First-principles data

With r2SCAN, we obtain for VTaO4 (P-4m2) a max. atomic spin moment ms of 1.861 μB.